Calculated properties

[SG4] TaMoS2Se2 (Pmc21): average DOS within approximately ±0.4 eV of the Fermi level = 0.516 states/eV per atom
[r2SCAN] orthorhombic CaMg₂Pt (Pnma, #62): average DOS within approximately ±0.4 eV of the Fermi level = 0.458 states/eV per atom
[BLYP] hexagonal Nb₂Cu₃Al (P6₃/mmc, #194): average DOS within approximately ±0.4 eV of the Fermi level = 1.153 states/eV per atom, largest atomic spin magnetic moment = 0.002 μ_B
[LDA] tetragonal Ag₂Cu₃ (P4₂/m, #84), Fe at the Cu position (FeCu) (next to 6 Ag and 6 Cu), 1 in every 18 substituted: average DOS within approximately ±0.4 eV of the Fermi level = 0.367 states/eV per atom, spin polarisation near the Fermi level = -25.22 %, total spin moment per cell = 2.814 μ_B, largest atomic spin magnetic moment = 2.861 μ_B
[HSE06] trigonal GeSi₅C₂ (P3m1, #156), P at the C position (PC) (next to 4 Si), 1 in every 8 substituted: average DOS within approximately ±0.4 eV of the Fermi level = 0.125 states/eV per atom
[PBEsol] trigonal Mn₆FeCo₃Ge₆ (P312, #149): average DOS within approximately ±0.4 eV of the Fermi level = 0.881 states/eV per atom, spin polarisation near the Fermi level = -36.72 %, largest atomic spin magnetic moment = 2.827 μ_B, mixing enthalpy with respect to P63/mcm Mn₃Fe₂Ge₃ and P63/mcm Mn₃Co₂Ge₃ = 8.385 meV/atom
[r2SCAN] rhombohedral Ti₄Zr₂C₅ (R3̄m, #166), neutral vacancy on the Ti sublattice (VTi) (site 1 of 2), 33 atoms per supercell: average DOS within approximately ±0.4 eV of the Fermi level = 0.418 states/eV per atom
[N12] L12 Fe₃Ge, Ir at the Ge position (IrGe), 1 in every 8 substituted: average DOS within approximately ±0.4 eV of the Fermi level = 1.004 states/eV per atom, spin polarisation near the Fermi level = -31.88 %, total spin moment per cell = 50.17 μ_B, largest atomic spin magnetic moment = 2.141 μ_B
[HSE06] orthorhombic W₂TiMoSe₈ (Pmm2, #25), neutral native W interstitial (Wᵢ), 24 atoms per supercell (remark: doubtful: the cells may differ in a second way, such as a distortion that only some of them made, so their differences needn't come from the stated change): average DOS within approximately ±0.4 eV of the Fermi level = 0.234 states/eV per atom
[HSE06] hexagonal LaPdP (P6₃/mmc, #194), Zn at the Pd position (ZnPd), 1 in every 8 substituted (remark: doubtful): average DOS within approximately ±0.4 eV of the Fermi level = 0.377 states/eV per atom
[PBEsol] tetragonal Sc₄ZrCu₅ (P4/mmm, #123), neutral vacancy on the Zr sublattice (VZr), 40 atoms per supercell: average DOS within approximately ±0.4 eV of the Fermi level = 0.875 states/eV per atom
[r2SCAN] tetragonal LaRu₂Ga₂B (P4/mmm, #123), neutral antisite Ga on the B sublattice (GaB), 24 atoms per supercell: average DOS within approximately ±0.4 eV of the Fermi level = 0.302 states/eV per atom